Calculated properties

When the complex formed by a substitutional platinum dopant and carbon at an interstitial site in Si (charge -1, spin 1/2, about Cs symmetry, nucleus: Si with 4 Si at 2.34 to 2.36 Å, 5.27 Å from the atom with the most spin, mean of 2 alike) is calculated with r2SCAN on HSE06 geometries, the net spin on the atom (in its Voronoi cell) is 0.014 electrons.
We ran ωB97M-V/C-PCM//B3LYP-D4 on HBr-induced splitting of TaO(OH)₂-OTaO(OH)₂ (Ta₂O₅ model cluster) at its Ta–O bond under aqueous conditions (pathway with the new ligand coordinating to the metal first, 3 additional explicit waters, preformed etchant complex at 1 mol/L) (remark: this method missed its lab check; the metal has fewer neighbors than in many solids, so may react far more easily than its film; the metal may hold too few waters; ωB97M-V's barriers on metals are below measured ones; forms with a further bridge, which can be much lower, were left out) and found that its Gibbs energy barrier at 25 °C (largest rise from the reactants or any minimum reached first, even off the path) is 81.7 kJ/mol and its log10 of the Eyring rate per bond in s⁻¹ (25 °C, 1 mol/L of preassociated etchant) is -1.5.